DFT results

| Formula | Symmetry | Case | Theory | Remark | Result |
|---|---|---|---|---|---|
| NaLiSc₂S₄ | P3m1 | - | GW (G0W0@r2SCAN) | - | calculated min. direct gap 4.150 eV |
| ZnBe₂S₃ | Cc | - | LC-ωPBE | - | calculated min. direct gap 9.170 eV; median of the optical transition energies 13.09 eV |
| ordered Ga₀.₅Al₀.₅N | Cm | (100) in-plane biaxial strain of -0.75% | r2SCAN | - | calculated min. direct gap 3.580 eV |
| Sc₂BiSbO₆ | R3 | - | HSE06 | - | calculated min. direct gap 4.479 eV |
| B₄PAsSb₂ | Amm2 | under an applied pressure of 1 GPa | HSE06 | - | calculated min. direct gap 1.324 eV |
| HfO | I4₁md | - | HSE06 | doubtful | calculated min. direct gap 2.002 eV |
| AlAsSSe3 | P1 | - | OFR2 | - | calculated min. direct gap 1.136 eV |
| Ge₃ZnS₄ | R-3m | - | HSE06 | - | calculated min. direct gap 0.625 eV; directionally averaged hole effective mass (harmonic mean) 0.168 mₑ |
| C₁₀H₈BCl₂N₂ | P-1 | - | HSE06+D3 | - | calculated min. direct gap 0.399 eV |
| Cs₂UO₄ | I4/mmm | +2.25% (001) biaxial strain, out-of-plane dimension fixed | PBE0+SOC | - | calculated min. direct gap 4.223 eV |
| ZrP₂O₆H₂ | P-3m1 | at the lattice parameters of ZrP₂O₆F₂ | DD-RSH-CAM | - | calculated min. direct gap 8.495 eV |
| C₁₀H₈Cl₂F₂N₂Pt | P-1 | under an applied pressure of 0.5 GPa | HISS | - | calculated min. direct gap 4.292 eV |
| Na₂SrSe₂ | P-3m1 | +2% (11-20) biaxial strain, out-of-plane dimension fixed | HSE06 | - | calculated min. direct gap 3.160 eV; directionally averaged hole effective mass (harmonic mean) 0.720 mₑ; strain energy per atom 4.514 meV atom⁻¹; average in-plane stress (tensile positive) 1.418 GPa |
| SrPtO3 | Imma | - | HSEsol | - | calculated min. direct gap 1.388 eV |
| BaSrSc₄O₈ | P-31m | at the lattice parameters of BaSrAl₄O₈ | HSE06 | - | calculated min. direct gap 6.178 eV |
| SiH₄ | I-43m | - | vdW-DF2 | - | calculated min. direct gap 7.096 eV |